Within r²SCAN+rVV10, N2H4 adsorbed on Ru(0001), with a quarter layer of O in hcp hollows (2×2) (coverage 0.99 per nm², intact) is found to have a shortest bond from adsorbate N to surface Ru of 2.18 Å, a shortest hydrogen bond (N-H···O, from the adsorbate's H to the acceptor) of 2.14 Å, a largest change in N-N bond length on adsorption of 0.017 Å and a largest change in N-H bond length on adsorption of 0.009 Å.